DFT results

At the rev-vdW-DF2 level, WMoTe4 in Pmma (remark: doubtful) shows an orientationally averaged effective hole mass (harmonic average) of 1.374 m₀.
At the DFT (LDA) level, Al2NP in P3m1 shows an atomic volume of 15 Å³ per atom.
At the RPBE+SOC level, LiAg3 in Cmmm (on the lattice of AuAg3) shows a N(E) within ~0.2 eV of E_F of 0.313 states/eV per atom and an average Fermi velocity of 10.61 10⁵ m/s.
At the DFT-PBE level, Al4P2AsSb in Cm (-1.5% uniaxial strain along [010]) shows an a-axis length of 13.50 Å, a unit cell dimension b of 3.997 Å, a c-axis length of 7.059 Å, a density ρ of 3.243 g/cm3, a mean distance to the closest neighbouring atom of 2.431 Å and a shortest Sb–X distance (X in the first shell) of 2.594 Å.